Calculated properties

| Formula | Space group | Case | Method | Result |
|---|---|---|---|---|
| RbCrSnSe4 | Pm | Bi substituting for Sn, 1 in 4 | r2SCAN | net spin magnetic moment per cell 11 Bohr magnetons; largest local magnetic moment (spin contribution) 3.007 Bohr magnetons |
| rhombohedral WSeO6 | R-3 | - | RPA@r2SCAN | WO3–SeO3 mixing energy (R-3c endmembers as reference) -14.36 meV atom⁻¹ |